Compound	Space group	Case	Method	Energy of formation [eV]
intermetallic Pd<sub>4</sub>Cu<sub>5</sub>	Immm, no. 71	neutral Pd-site vacancy, 27-atom cell, Cu-rich	DFT-PBEsol	1.4